orthorhombic Co₃Fe [Cmmm]
functional: LDA
magnetic moment: 1.23 μB/atom

monoclinic NiFe₇ [C2/m], [100] axis strained uniaxially by +0.8%
functional: PBE
magnetic moment: 2.23 μB/atom

tetragonal Ni₂Pt₃Fe₅ [P4/mmm]
functional: PBEsol
magnetic moment: 1.60 μB/atom

NaMn4O8 [C2/m]
functional: PBE+U
magnetic moment: 1.00 μB/atom

tetragonal Co [I4/mmm]
functional: r2SCAN
remark: doubtful: it relaxed to a cell whose proportions differ from the given one's by over 8%
magnetic moment: 1.96 μB/atom
observed: Co (hcp, P63/mmc): saturation moment per atom 1.74 μB (bulk)

orthorhombic Ag₃Co [Pmm2], uniaxial strain ∥ [100]: +3%, transverse dimensions constant
functional: PW91
magnetic moment: 0.44 μB/atom

cubic Mn₂NiTe₄ [Fd3̄m]
functional: LDA
magnetic moment: 0.80 μB/atom

tetragonal MnKF₃ [P4/mmm]
functional: LDA (VWN)
magnetic moment: 0.00 μB/atom

RbVWO6 [Ima2]
functional: r2SCAN
magnetic moment: 0.00 μB/atom

tetragonal V₃HfO₈ [P4̄m2]
functional: mBJ
magnetic moment: 0.25 μB/atom

tetragonal NbTiO₄ [I4̄m2]
functional: RPBE
magnetic moment: 0.10 μB/atom

VSnS2Se2 [P3m1], +0.75% biaxial strain in the (0001) plane
functional: LDA
magnetic moment: 0.17 μB/atom